Computed values

At the r2SCAN+rVV10 on rev-vdW-DF2 geometries level, an ordered monolayer of the carboxylic acid C8H8O2 (R-COOH → RCOO* + H*, R = benzyl, H* on a surface anion) on pristine Cu₂O(111) (1-molecule cell, 3.23 molecules/nm²) (remark: this kind of calculation missed its lab check; such changes were mostly too negative; a non-stoichiometric surface may be more stable; protons moved, so the layer isn't quite the equation's product; includes a rearrangement of the surface) shows a surface-dipole contribution to the work function change on coating (vacuum-level step, no band bending) of -1.18 eV. At the r2SCAN+rVV10 level, AlN(0001) (0.75 ML NH₂ and 0.25 ML NH₃ filling the Al top sites) + 4.0 HCl adsorbed per nm² (1.00 nm² slab cell) (remark: from a provisional projection; the polar slab has an unscreened field) shows an ICOHP(H-N), mean for added H bonded to 1 N of -8.51 eV and an ICOBI bond index of the H–N bonds, averaged over added H with N coordination number 1 of 0.80. At the rev-vdW-DF2 level, the elementary step Ru(acac)2(CO)₂(ads) → Ru(acac)(CO)₂(ads) + acac(ads) on Si-precovered Ru(101̄5) (5.9 Si/nm²) (1.69 nm² cell, acac: acetylacetonate) (remark: this method missed its lab check on clean surfaces' barriers; DFT didn't follow the whole path) shows an ETS − EIS, with the adsorbed reactant as initial state of 0.76 eV and a transition-state energy relative to the gas-phase reactant of -1.11 eV. According to LAK on r2SCAN geometries, an O atom (bonded to 3 In at 2.03 to 2.20 Å) in amorphous In-Zn oxide (In:Zn = 2:1) (defect-free, quenched sample 5) (remark: such values missed their lab check; a learned potential made the glass) has a ¹⁷O quadrupole coupling C_Q (eQV_zz/h) of 3.34 MHz. According to PBEsol ΔSCF on HSE06 geometries, an added N atom (bonded to 4 Zn at 1.88 to 1.93 Å; 2.1 Å into the amorphous InGaZn4O7 from the interface) at an O vacancy with added N (charge -1; 2.1 Å into the amorphous InGaZn4O7 from the interface) in a stack of bilayer of a-Al₂O₃ on top of a-InGaZn₄O₇ (remark: atoms' shifts narrowly missed their lab check; one small model of the interface) has a N 1s BE vs. amorphous InGaZn₄O₇ VBM (calibrated to one measured line) of 394.44 eV. According to rev-vdW-DF2, the reaction H2* → 2 H* on Si-terminated MnP-type RhSi(011) (axes b < a < c) precovered with 8.8 Cl per nm² (slab cell with a surface area of 1.58 nm²) (remark: this method missed its lab check on clean surfaces' barriers; it binds differently on the clean surface) has a ΔΔE_TS (covered − clean, each vs. gas phase) of -0.23 eV. At the r2SCAN molecular dynamics level, one impact of a neutral 15 eV Ar atom on adsorbate-free amorphous Al₂O₃ (θi = 0°, aim point 0.1 Å off the centre of the largest gap between the top atoms, impact parameters 0.60 Å to O (1.6 Å below the top) and 1.78 Å to Al (1.7 Å below the top), T = 0 K, depth zero at the host's topmost atom and positive inward) (remark: one trajectory, not a mean; a learned potential made the glass) shows a kinetic energy of the impinging particle at a simulation time of 1.3 fs of 15.03 eV, a kinetic energy of the impinging particle at a simulation time of 8.9 fs of 14.88 eV, a kinetic energy of the impinging particle at a simulation time of 16.7 fs of 13.28 eV, a kinetic energy of the impinging particle at a simulation time of 25.7 fs of 6.70 eV, a kinetic energy of the impinging particle at a simulation time of 42.9 fs of 1.93 eV and a kinetic energy of the impinging particle at a simulation time of 77.6 fs of 0.27 eV. At the rev-vdW-DF2 level, the band of the bend of NH bonded to two Si (mixed with the antisymmetric Si-N stretch of NH bonded to two Si; the lower in wavenumber of 2 such; one mode per cell) at the reacting site after the step Ru(dmbd)(CO)3 → Ru(dmbd)(CO)2* + CO (dmbd = 2,3-dimethylbutadiene) on β-Si₃N₄(0001) (NH₂: 6.0 nm⁻², NH: 6.0 nm⁻²) (1.5 nm² per periodic cell) (remark: such values missed their lab check in r2SCAN+rVV10; the product may have lower forms) shows a band position (harmonic approximation) of 1128 cm⁻¹. According to HSE06 ΔSCF on r2SCAN+rVV10 geometries, a Co atom (in C11H10Co2O5; bonded to 5 C and Co) of the adsorbed product of the step CCTBA → CO* + C11H10Co2O5* (CCTBA dissociates at its Co-C bond) on bare m-HfO₂(1̄11) surface (at a coverage of 0.76/nm²) (remark: its lab check passed, but had no case like this; its calibration, in a metal, may not carry over; the product may have lower forms; less sure for a transition metal in a compound) has an EB(Co 2p3/2) (adsorbate-free surface E_vac = 0, calibrated to one experimental line) of 785.93 eV. At the harmonic transition-state theory on RPBE//rev-vdW-DF2 level, Ti(C₆H₆)₂(NH₃)(ads) → Ti(C₆H₆)₂(ads) + NH₃(ads) on mixed-terminated (N/Ti) TiN(100) shows a log10 of the forward rate constant in s⁻¹ at 200 °C of 13.0, a log10 of the forward rate constant in s⁻¹ at 300 °C of 13.1, a log10 of the forward rate constant in s⁻¹ at 400 °C of 13.1 and a base-10 logarithm of the per-site reverse rate constant in s⁻¹ at 300 °C and unit coverages of 5.7. According to DD-r2SCAN + one-dimensional multiphonon theory with HSE06 coupling, a Ca–vacancy defect pair (Ca_Ga–V_O) in beta-Ga₂O₃ [C2/m] (O site: 3-fold Ga coordination, mean distance 1.91 Å, Ga site: 6-fold O coordination, mean distance 2.00 Å, net moment 1 μB (q = 0) and 0 μB (q = -1), metastable geometry for q = -1) (remark: one charge is never the lowest (negative U); near or past the s-wave limit, so it only shows fast capture; such values missed their lab check badly, and real capture can be far faster) has a σn(T = 300 K) for direct multiphonon capture of an electron at a defect of charge 0 of 2.2e-13 cm². At the r2SCAN with semicore states level, an O atom (bonded to 2 In and 2 Ga at 1.89 to 2.21 Å) in a-In–Ga–Zn–O with cation ratio In:Ga:Zn = 3:2:1 (quenched sample no. 6, free of defects) (remark: such values missed their lab check; a learned potential made the glass) shows a ¹⁷O quadrupole coupling C_Q (eQV_zz/h) of 2.11 MHz. At the HSE06 on r2SCAN geometries level, a Zn atom (bonded to 3 O and 1 H; to 4 O without the defect; 1.69 Å from the defect) at an O vacancy holding two H (charge 0; as two H on metals; the missing O was bonded to 1 Ga and 3 Zn; nearest metals Ga at 1.7 Å, Zn at 2.2 Å, Zn at 2.4 Å, Zn at 2.5 Å and Zn at 3.3 Å) in amorphous Ga-Zn mixed oxide with a molar Ga-to-Zn ratio of 1:2 (remark: such values missed their lab check; a learned potential made the glass; includes a lasting rearrangement of the glass) shows a C_Q(⁶⁷Zn) of -20.0 MHz. At the r2SCAN+rVV10 level, the band of the wag of CH2 bonded to C and N (mixed with the umbrella of CH3 bonded to C; 3 modes per cell) at the reacting site after the step N-H* + Hf(NEtMe)4 → N-Hf(NEtMe)3* + HNEtMe on 2×1-reconstructed (100) face of silicon with each row consisting of identically oriented NH₂–Si–Si–H dimers (1.2 nm² per periodic cell) (remark: not checked against measurements; the product may have lower forms) shows a surface-normal component of the infrared intensity per cell of 1.5 km/mol. At the r2SCAN+rVV10 + harmonic transition-state theory on rescaled rev-vdW-DF2 geometries and vibrations level, F migration toward the Al/Co-terminated (110) face of CoAl from just beneath it (3 F adatoms per cell (4.4 nm⁻²), the most weakly bound one resurfacing from its preferred site at most 2.15 Å deep to its preferred surface site while the rest remain adsorbed) (remark: not checked against measurements; the slab may have a lower magnetic state) shows a log₁₀ k (T = 200 °C, k in s⁻¹) of 11.8, a log₁₀ k (T = 300 °C, k in s⁻¹) of 12.0 and a log₁₀ k (T = 400 °C, k in s⁻¹) of 12.2. At the optB88-vdW//rev-vdW-DF2 level, N₂H₄* decomposition to 2 NH₂* on the acetylacetonate-covered Ir(111) surface (3.1 ligands/nm²) (1.61 nm² cell, acac: acetylacetonate) (remark: the same calculation in rev-vdW-DF2 missed its lab check on clean surfaces' barriers; the layer has a lower arrangement that the search missed; the search may have missed a lower arrangement of the layer; the clean surface's cell may differ in width) shows a ΔΔE_TS (covered − clean, each vs. gas phase) of 0.60 eV. At the B3LYP-D4/C-PCM level, the first intermediate in the aqueous oxidation of the Ge-Si bond of Ge(OH)2F-SiH3 (a cluster model of SiGe) by peracetic acid (3 further explicit waters, etchant at 1 mol/L, multistep oxidation; at this point: adduct) shows a length of the Ge–Si bond to the leaving group of 2.401 Å. According to r2SCAN molecular dynamics, the recoil ejection of SiCl from the surface of α-cristobalite SiO₂(101) slab bearing 4.9 chlorine atoms per square nanometer (single trajectory, recoil energy 39.05 eV, whole SiCl group kicked along the outward surface normal, 3 Si–O bonds to the surface, group's Si atom 1.88 Å below the topmost atom, 1.63 nm² cell, 0 K) has a backward pull on the SiCl unit 40.3 fs into the trajectory of 2.32 eV/Å, a backward pull on the SiCl unit 47.53 fs into the trajectory of 1.52 eV/Å, a backward pull on the SiCl unit 53.98 fs into the trajectory of 0.89 eV/Å, a backward pull on the SiCl unit 61.74 fs into the trajectory of 0.45 eV/Å and a backward pull on the SiCl unit 68.58 fs into the trajectory of 0.24 eV/Å. At the transition-state theory with Eckart tunneling on PW6B95-D3(BJ)//ωB97X-D3(BJ) level, the gas-phase silylation MoO2Br2 + Si2Cl6 → MoO2(SiCl3)Br + SiBrCl3 (remark: not checked against measurements) shows a decadic logarithm of the reaction rate constant in cm³ per molecule per second at 100 °C in the high-pressure limit of -45.2, a decadic logarithm of the reaction rate constant in cm³ per molecule per second at 200 °C in the high-pressure limit of -39.0, a decadic logarithm of the reaction rate constant in cm³ per molecule per second at 300 °C in the high-pressure limit of -35.0 and a decadic logarithm of the reaction rate constant in cm³ per molecule per second at 400 °C in the high-pressure limit of -32.1. According to rev-vdW-DF2 + harmonic transition-state theory, inward diffusion of B at the W(100) surface (1.2 B atoms/nm², from its most stable site up to 2.15 Å deep to that 2.15 to 4.3 Å deep) (remark: not checked against measurements; a host atom moved far off its site; a lower route may have been missed) has a log₁₀ k (T = 200 °C, k in s⁻¹) of -22.3, a log₁₀ k (T = 300 °C, k in s⁻¹) of -16.2 and a log₁₀ k (T = 400 °C, k in s⁻¹) of -11.9. According to LAK on r2SCAN geometries, an O atom (bonded to 1 In and 2 Ga; 3.78 Å from the defect) at interstitial H (charge -1; as a hydroxyl; nearest metals Ga at 2.5 Å, In at 2.7 Å, In at 3.0 Å, Ga at 3.1 Å and Zn at 3.1 Å) in amorphous In-Ga-Zn oxide (In:Ga:Zn = 1:2:1) (remark: such values missed their lab check; a learned potential made the glass; it may ionize in a larger cell; metals trap two of the electrons, and in HSE06 such forms are almost never as stable as charge +1) has a ¹⁷O quadrupole coupling C_Q (eQV_zz/h) of 4.96 MHz. At the B3LYP-D4/C-PCM level, Zr-O acid hydrolysis TS with H₃O⁺ in water, Zr(OH)₃-OZr(OH)₃ cluster model of ZrO₂ (3 further explicit waters, etchant at 1 mol/L, hydrolysis; at this point: Zr-O breaks) shows a magnitude of the imaginary vibrational frequency of 58 cm⁻¹. At the r2SCAN + transition-state theory with a kT/h prefactor level, an O vacancy near the interface of SiO₂ on both polar faces of 4H-SiC (5.2 Å into the amorphous SiO2 from interface 1, the Si face, (0001), of 4H-SiC against SiO2, total charge 0, reaction: Si-Si + NH3 → Si-NH2 + H-Si) (remark: one path at one site in one model; an end point may not be fully relaxed; more than one step, with one saddle converged; not checked against measurements) shows a zero-point-corrected log10 of the reverse reaction rate in s⁻¹ at 125 °C of -17.4 and a zero-point-corrected log10 of the reverse reaction rate in s⁻¹ at 400 °C of -4.8. At the r2SCAN ΔSCF on r2SCAN+rVV10 geometries level, a Hf atom (in C12H30HfN3; bonded to 3 N, and to 2 O of the surface) of reacted Hf(NEt2)4 (split into C12H30HfN3 (on O) and C4H10N (on Mo)) on p(2×1)-O/Mo(110) (0.5 ML, threefold hollow) (at a coverage of 0.55/nm²) (remark: not checked against measurements; other products may be lower; less sure for a transition metal in a compound) shows a core-level Hf 4f7/2 binding-energy shift (relative to Hf bonded to 4 N in gaseous Hf(NEt2)4, after adding the adsorbate-free surface's work function) of 0.75 eV, an initial-state part of the Hf 4f7/2 shift (relative to Hf bonded to 4 N in gaseous Hf(NEt2)4, after adding the adsorbate-free surface's work function) of 2.39 eV and a final-state (screening) part of the Hf 4f7/2 shift (relative to Hf bonded to 4 N in gaseous Hf(NEt2)4, after adding the adsorbate-free surface's work function) of -1.64 eV.